Simulation summary

monoclinic Pd$_{3}$In$_{2}$Bi$_{2}$ (C2/m) / r2SCAN / mean radius of the first coordination shell around the palladium site: 2.868 Å